Simulation summary

OH-terminated α-cristobalite SiO2(101) with 4.9 single Si-OH groups per nm², band of the Hf-O stretch of OH bonded to Hf and O (mixed with the skeletal bend at O bonded to Hf and O; one mode per cell) at the reacting site after the step O-HfCl3* + H2O2 → O-HfCl2(OOH)* + HCl (earlier: HfCl4 binds at O-H and loses Cl as HCl), cell covering 1.6 square nanometres by r2SCAN+rVV10 (remark: such values missed their lab check in r2SCAN+rVV10; the product may have lower forms; less sure, as it couples to atoms that were held) -> harmonic wavenumber 312 cm^-1, harmonic frequency of the deuterated isotopologue (D replacing H) 304 cm^-1